Computed values

Formula, Space group, Theory, Bulk elastic modulus [GPa]
tetragonal Ni5AlP, P4/mmm, DFT-r2SCAN, 206